First-principles data

At the vdW-DF2 level, a neutral Pd vacancy (V_Pd) in a sheet of PdS2 (24-atom cell, S-rich growth conditions) (remark: doubtful: it includes the strain energy of another functional's geometry) shows an energy of formation of 1.3 eV.
According to SevenNet-l3i5 (machine-learned potential), a neutral P-on-Zn antisite (P_Zn) in chalcopyrite P2SiZn (I-42d, No. 122) (32-atom supercell, referenced to the pure elements) has an energy of formation of 2.4 eV.
At the PET-OMat-S+D3(BJ) (machine-learned potential) level, a neutral S self-interstitial (S_i) in S3SeSn2 (P-1, No. 2) (24-atom supercell, referenced to the pure elements) shows an energy of formation of 1.3 eV.
According to PBEsol, a neutral In-on-As antisite (In_As) (site 1 of 3) in Al3As3In2P2 (R3m, No. 160) (30-atom supercell, referenced to the pure elements) has an energy of formation of 2.4 eV.
According to RPBE, a neutral C-on-Sn antisite (C_Sn) (site 1 of 2) in CSi7Sn2 (P1, No. 1) (30-atom supercell, referenced to the pure elements) (remark: doubtful: it includes the strain energy of another functional's geometry) has an energy of formation of 0.0 eV.
According to PET-OMat-S (machine-learned potential), a neutral In vacancy (V_In) in AlInP2 (P-4m2, No. 115) (32-atom supercell, referenced to the pure elements) has an energy of formation of 4.2 eV.
According to SevenNet-l3i5 (machine-learned potential), a neutral Nb vacancy (V_Nb) (site 1 of 2) in IrMo4Nb2Pt (Pm, No. 6) (32-atom supercell, referenced to the pure elements) has an energy of formation of 2.8 eV.
According to SevenNet-l3i5 (machine-learned potential), a neutral Hf vacancy (V_Hf) (site 1 of 3) in C2Hf3N2Ti (R3m, No. 160) (32-atom supercell, referenced to the pure elements) has an energy of formation of 5.5 eV.